According to r2SCAN+SOC, ZrNi5 [Cmmm] (ε_[010] = +1.6%, uniaxial) has a density of states within about 0.2 eV of the Fermi level of 1.003 states/eV per atom, an energy relative to the unstrained cell of 1.259 meV/atom and a uniaxial stress, positive in tension of 1.996 GPa.